DFT results

We ran HSE on a (001) slab of orthorhombic Zr₂Sn [Pnma, no. 62] (9.1 Å film) and found that its computed band gap is 0.00 eV.